formula, system, theory, remark, result
"bilayer-stepped 4H-SiC(0001), otherwise H-saturated", "reaction CH3* + H* → CH4(g) (recombinative desorption) at an atom of a step's edge and the lower terrace's nearest (C-CH3 and Si-H), 2.62 nm² slab cell", RPBE//r2SCAN+rVV10, "r2SCAN+rVV10 missed its lab check on barriers; a state with two lone dangling bonds may have a lower, spin-polarized form", activation energy Ea 3.06 eV; ΔE‡_rev (adsorbed products) 1.20 eV
wurtzite GaN, "Ni on the Ga site, charge -1, spin 1, about C1 symmetry, nucleus: Ni with 4 N at 2.01 to 2.03 Å, part of the defect and with the most spin", HSE06, "transition-metal guests' couplings missed their lab check; the orbital term is left out, and may be large", b(⁶¹Ni) (A∥ = a_iso + 2b) 12.8 MHz
amorphous InGaZnO_x (In/Ga/Zn molar ratio 3/1/1), "In atom (bonded to 5 O; 2.97 Å from the defect) at interstitial H (charge -1; as a hydroxyl; nearest metals In at 2.7 Å, In at 2.8 Å, In at 2.9 Å, In at 3.0 Å and Zn at 3.1 Å)", r2SCAN, "such values missed their lab check, which had only other elements; a learned potential made the glass; metals trap two of the electrons, and in HSE06 such forms are almost never as stable as charge +1; includes a lasting rearrangement of the glass", ¹¹⁵In nuclear quadrupole coupling constant (C_Q) 70 MHz; EFG asymmetry parameter η 0.78
amorphous Ga-Zn oxide (Ga:Zn = 1:5), "Zn atom (bonded to 4 O; 3.36 Å from the defect) at an O vacancy (charge 0; the missing O was bonded to 1 Ga and 2 Zn; nearest metals Ga at 1.6 Å, Zn at 1.6 Å, Zn at 1.7 Å, Zn at 3.2 Å and Ga at 3.3 Å)", r2SCAN, not checked against measurements; a learned potential made the glass; with the core hole its sign may differ, "Zn 1s BE shift (initial state only) vs. mean Zn BE of the defect-free film 0.29 eV; initial-state contribution to the Zn 1s binding energy shift, referenced to the same atom with no defect present -0.07 eV"